Calculated properties

At the rev-vdW-DF2 level, the dissociation of adsorbed CH3C(CH)CHC(CH3)CH2O into adsorbed CH3C(C)CHC(CH3)CH2O and H on Ru(10-11) (remark: this method missed its lab check) shows an Ea from the adsorbed reactant of 0.39 eV.

According to optB88-vdW//rev-vdW-DF2, the dissociation of adsorbed BHBr2 into adsorbed BBr2 and H on Mo(321) (remark: the same calculation in rev-vdW-DF2 missed its lab check) has an Ea from the adsorbed reactant of 0.58 eV and a transition-state energy relative to the gas-phase reactant of -2.18 eV.